DFT results

compound	system	theory	Ba 6s contribution to the orbital occupied by the extra electron at the optimized anion geometry [%]	share of the attached electron's orbital in the relaxed anion not accounted for by the isolated atoms' occupied shells [%]	rms radius of the added electron's orbital at the anion equilibrium geometry [angstrom]
gaseous BaF2	name: barium difluoride	ωB97M-V//ωB97X-D3(BJ)	59	40	3.9